{"formula": "CO2 on the 2×1 reconstructed Si(100) surface terminated by one Cl per dimer atom", "case": "coverage 0.85 per nm², intact", "xc": "r²SCAN+rVV10", "closest nonbonded contact between adsorbate C and surface Cl [Å]": 3.36, "largest Δr(C–O) upon adsorption [Å]": 0.001}